Computed values

* In13P11S3 (P3): the study of doping limits (r2SCAN+rVV10, against HSE06's band edges) E_F − E_V at the p-type doping limit 1.37 eV, depth of the n-type pinning level below the bottom of the conduction band -0.19 eV